Computed values

Calculations on an ordered monolayer of the phosphonic acid C8H19O3P (R-PO(OH)2 → RPO3H* + ½ H2, R = octyl) on clean nickel (111) surface (packing density 4.81 molecules/nm², 1 per supercell) with r²SCAN+rVV10 on rev-vdW-DF2 geometries (remark: not checked against measurements; uncertain by about 0.2 μB) yield a change in the ferromagnetic slab's spin magnetic moment on monolayer formation of 0.1 μB per molecule.
With r²SCAN+rVV10 on rev-vdW-DF2 geometries, we obtain for an ordered monolayer of the thiol C12H26S (R-SH → RS* + ½ H2, R = dodecyl) on bare Co(0001) (3.81 molecules per nm², 1 per cell) (remark: not checked against measurements; uncertain by about 0.2 μB) a change in the ferromagnetic slab's spin magnetic moment on monolayer formation of 0.1 μB per molecule.